DFT results

PBEsol on HSE06 geometries run on α-quartz SiO2 (space group P3221), P on Si's site next to S on O's site, charge 0, spin 1/2, about C1 symmetry, nucleus: S with 1 Si at 2.06 Å and 1 P at 2.23 Å, part of the defect, 2.23 Å from the atom with the most spin (remark: this charge is never the stable one; the isotropic part lacks core polarization) finished: isotropic component of the sulfur-33 hyperfine interaction = 33.9 MHz, dipolar part T of the ³³S hyperfine tensor (A∥ = A_iso + 2T) = 36.7 MHz